Simulation summary

When Pb-substituted m-phase Hf<sub>0.5</sub>Zr<sub>0.5</sub>O<sub>2</sub> (P21/c) with a Pb cation fraction of 6.25% and a compensating O-vacancy fraction of 3.12% (zero stress, one Hf<sub>15</sub>Zr<sub>15</sub>Pb<sub>2</sub>O<sub>62</sub> special quasirandom structure (SQS)) is calculated with r2SCAN+rVV10, the mean Born effective charge of Pb is 3.34 e, the mean Born effective charge of Hf is 5.20 e, the mean Born effective charge of Zr is 5.26 e and the mean Born effective charge of O is -2.64 e.